DFT results

CdI2-type ZrTe2
functional: r²SCAN+rVV10
wavelength (dip in reflectance): 480 nm
reflectance (dip in reflectance): 23 %

CoMn (space group Pm-3m, No. 221)
functional: DFT (r2SCAN)
electrons per atom (filled shells, Mn 3d): 5.8
band centre from the Fermi level (filled shells, Mn 3d): -2.14 eV
electrons per atom (filled shells, Co 3d): 7.9
band centre from the Fermi level (filled shells, Co 3d): -1.86 eV

TlRbTeCl6 (space group P-31c, No. 163)
functional: r²SCAN+rVV10
field gradient Vzz (Rb): 2.74 ×10²¹ V/m²
field gradient's asymmetry (Rb): 0.00
quadrupole coupling size (Rb): 8.85 MHz
highest NQR line (Rb): 4.43 MHz
field gradient Vzz (Tl): 7.43 ×10²¹ V/m²
field gradient's asymmetry (Tl): 0.00

Ru2YGdSi4 (space group Pm, No. 6)
functional: DFT (r2SCAN)
resistivity times mean free path along worst axis: 30.7 ×10⁻¹⁶ Ω m²
spin polarisation of current: 3 %

Rb2Li3Br5 (space group C2/m)
functional: r²SCAN+rVV10
field gradient Vzz (Rb): -1.85 ×10²¹ V/m²
field gradient's asymmetry (Rb): 0.48
quadrupole coupling size (Rb): 5.99 MHz
highest NQR line (Rb): 3.11 MHz

U2PaCs3Te6 (space group C2/m, No. 12)
functional: r²SCAN+rVV10
volume: 40.0 Å³/atom

C14H12O6S3 (space group C2/c, No. 15)
functional: r²SCAN+rVV10
nearest neighbours (C–H): 1.08 Å
nearest neighbours (C–O): 1.22 Å
nearest neighbours (C–C): 1.38 Å
nearest neighbours (O–S): 1.44 Å
nearest neighbours (C–S): 1.70 Å

Y2RuZn (space group P4/mmm)
functional: DFT (r2SCAN)
mean Bader basin volume (Y): 15.9 Å³
mean Bader basin volume (Ru): 27.4 Å³
mean Bader basin volume (Zn): 25.6 Å³

β-V3S
functional: DFT (r2SCAN)
calculated band gap: 0.00 eV

LiCm(CO3)2 (space group C2/c, No. 15)
functional: DFT (r2SCAN)
sizes of spin moments (with spin-orbit coupling, Cm): 6.37 μB
net spin moment (with spin-orbit coupling): 6.84 μB per formula unit

Zn2PtMg (space group Pnma, No. 62)
functional: DFT (r2SCAN)
quadrupole coupling size (Zn): 26.7 MHz
highest NQR line (Zn): 7.34 MHz

Nb3FeBi6O18 (space group P1, No. 1)
functional: r²SCAN+U
elastic constant (C45): 0.9 GPa
elastic constant (C46): -1.0 GPa
elastic constant (C56): -1.6 GPa

ScZrCu (space group Fmmm)
functional: DFT (r2SCAN)
field gradient Vzz (Sc): 1.85 ×10²¹ V/m²
field gradient's asymmetry (Sc): 0.77
quadrupole coupling size (Sc): 9.81 MHz
highest NQR line (Sc): 1.97 MHz
field gradient Vzz (Zr): -12.7 ×10²¹ V/m²
field gradient's asymmetry (Zr): 0.11

Ti6GaC (space group R-3)
functional: DFT (r2SCAN)
nearest neighbours (Ti–C): 2.08 Å
nearest neighbours (Ti–Ga): 2.85 Å

CaSc2In3 (space group P4/mmm)
functional: DFT (r2SCAN)
interband ε2 (0.5 eV): 47
interband ε2 (0.75 eV): 33
interband ε2 (1 eV): 35
interband ε2 (1.25 eV): 35
interband ε2 (1.5 eV): 26
interband ε2 (2 eV): 23

Ir2NiTa (space group P4/mmm, No. 123)
functional: DFT (r2SCAN)
net moment: 0.17 μB/atom

Ga4Pd3Ni (space group R3, No. 146)
functional: DFT (r2SCAN)
elastic constant (C15): -0.4 GPa

Ba8AsP3Br4 (space group R-3m, No. 166)
functional: r²SCAN+rVV10
electrons per atom (filled shells, P 3p): 5.0
band centre from the valence band top (filled shells, P 3p): -0.35 eV
electrons per atom (filled shells, Br 4p): 5.8
band centre from the valence band top (filled shells, Br 4p): -4.15 eV

CuHo2Ge4O12 (space group P-1, No. 2)
functional: r²SCAN+U
other spins edge below the valence band top: 0.17 eV
other spins edge above the conduction band bottom: 1.11 eV

Mn2FeRu (space group P4mm)
functional: DFT (r2SCAN)
volume: 13.3 Å³/atom

PrLaI6 (space group Amm2, No. 38)
functional: r²SCAN+rVV10
remark: 4f levels left out
energy above hull: 1 meV/atom
density: 5.58 g/cm³
formation energy with spin-orbit coupling: -1.700 eV/atom

YSc5In3 (space group P63/mcm)
functional: DFT (r2SCAN)
states at the Fermi level per eV per atom of its element (Y 4d): 0.93
states at the Fermi level per eV per atom of its element (Sc 3d): 1.23
states at the Fermi level per eV per atom of its element (In 5s): 0.005
states at the Fermi level per eV per atom of its element (In 5p): 0.16

MgAgF4 (space group P21/c, No. 14)
functional: DFT (r2SCAN)
bulk modulus: 85 GPa

Al3GaIrCa (space group Pmma, No. 51)
functional: DFT (r2SCAN)
mean Bader basin volume (Ca): 13.9 Å³
mean Bader basin volume (Ir): 37.4 Å³
mean Bader basin volume (Ga): 21.1 Å³
mean Bader basin volume (Al): 12.7 Å³